Computed values

compound & symmetry & functional & remark & formation energy per atom [eV per atom] \\
\hline
TaLaPb$_{2}$O$_{6}$ & C2/m, #12 & HSE06 & - & -2.4 \\
Fe2Rh3Pt2Ni & Pmm2 & MACE-MPA-0 (machine-learned potential) & - & 0.0 \\
GaMo$_{3}$C$_{2}$ & P6$_{3}$/mmc, #194 & vdW-DF2 & doubtful: it includes the strain energy of another functional's geometry & 0.1 \\
ordered SnS$_{0.5}$Se$_{0.5}$ & P4/mmm, #123 & AM05 & - & -0.4 \\
NbCu$_{3}$Te$_{4}$ & I-42m, #121 & r2SCAN & - & -0.2 \\
ordered Mg$_{0.5}$Zn$_{0.5}$In$_{2}$Se$_{4}$ & R3m, #160 & PBEsol & - & -0.6 \\
six-layer hexagonal barium ruthenium trioxide & - & PBEsol & - & -1.9 \\
Sr2CoPO6 & Fm-3m & LDA & doubtful: it includes the strain energy of another functional's geometry & -2.5 \\
cubic spinel MgMn2O4 & Fd-3m & PBEsol & - & -1.9 \\
La$_{4}$GeAsTe$_{2}$ & P2/m, #10 & r2SCAN+rVV10 & - & -1.7 \\
SnCdLi$_{2}$ & F-43m, #216 & r2SCAN & - & -0.4 \\
ZnSr$_{2}$O$_{2}$Cl$_{2}$ & C2/m, #12 & LDA & doubtful: it includes the strain energy of another functional's geometry & -2.5 \\
C$_{5}$H$_{13}$Cl$_{3}$N$_{2}$Zn & P2$_{1}$, #4 & optB88-vdW & doubtful: it includes the strain energy of another functional's geometry & -0.5 \\
InSc$_{3}$Se$_{3}$S$_{3}$ & R3, #146 & MACE-MPA-0 (machine-learned potential) & - & -1.4 \\
Ta2MoTe6 & C2/m & SCAN & doubtful: it includes the strain energy of another functional's geometry & -0.3 \\
Mn3TeO6 & R-3 & r2SCAN & - & -1.7 \\